MgZrRu4 [F-43m], on the lattice of MgZrCo4; PET-OMat-S (machine-learned potential); minimum optical phonon frequency ω_min at the Γ point (imaginary modes negative) 53.92 1/cm
IrRuTiCd [Imm2, No. 44]; DFT-r2SCAN; lattice parameter a 4.430 Å; b 4.431 Å; unit-cell parameter c 6.272 Å; D_calc 12.23 g/cc; mean NN distance 2.714 Å; mean bond length at the Cd site for 8-fold coordination 2.714 Å
Ca6Se3O2 [C2/m, No. 12], +1% biaxial strain in the (001) plane; DFT-PBEsol; elastic strain energy 1.559 meV per atom; average of the two in-plane principal stresses (tension taken as positive) 1.122 GPa
Ga2AlSbO7 [Cm, No. 8]; optB88-vdW; hole effective mass mh* harmonically averaged over directions 3.422 m_0
AlBN2 [Pm, No. 6], -1.5% biaxial strain in the (100) plane; r2SCAN+rVV10; mean atomic volume 9 Å³/atom
tellurobismuthite (Bi2Te3), -2.4% uniaxial strain along [1-100]; DFT (LDA); calculated energy gap 0.4 eV [experiment: unstrained Bi2Te3 (trigonal, R-3m): band gap 0.13 eV]
RhPt2Si [C2/m]; DFT-HSE06 (remark: doubtful: it includes the strain energy of another functional's geometry); formation energy per atom -0.7 eV/atom
Cu5RhPt2 [I4/mmm, No. 139]; DFT-PBEsol; calculated energy gap 0.0 eV
AlFeH6 [R-3, No. 148]; DFT-HSE06; largest on-site spin moment 0.941 μB
MgAlGaSnAs4 [I-4]; DFT-r2SCAN; formation energy per atom -0.5 eV/atom
AlGa2ZnCa [I-4m2, No. 119]; BEEF-vdW; single-crystal elastic constant C33 133.0 GPa; single-crystal elastic constant C44 43.50 GPa; Voigt-Reuss-Hill Poisson ratio ν_VRH 0.199; longitudinal sound velocity vl (polycrystalline) 4.950 km s⁻¹; aggregate shear-wave velocity VS 3.036 km s⁻¹; Debye temperature ΘD from the average sound velocity 367.5 K
CdSr2Ba [I4/mmm, No. 139]; DFT-PBEsol (remark: without LO-TO splitting); top zone-centre optical mode 104 1/cm
Co4Al3Ti [Im-3m, No. 229]; HISS; mean atomic volume 11 Å³/atom
Te4Sb3AsBr4 [Cm, No. 8], on the lattice of Te4Sb3AsI4; HSE06+D3(BJ); minimum optical phonon frequency ω_min at the Γ point (imaginary modes negative) 30.94 1/cm
cristobalite-type BPO4; DFT-PBEsol; calculated Eg^dir 7.489 eV
Cu3La2Ge [Pmm2, No. 25], on the lattice of La2Zn3Ge; r2SCAN+SOC; calculated energy gap 0.0 eV